Computed values

rev-vdW-DF2 run on F6 H1 N1 S2 in No. 1 finished: volume = 14.8 Å³/atom